Simulation summary

According to optB88-vdW, V8SeS3 (space group I4mm) (remark: doubtful: it includes the strain energy of another functional's geometry) has an energy relative to the composition-weighted average of V2S and V2Se in their P4/nmm forms of -0.454 meV atom⁻¹.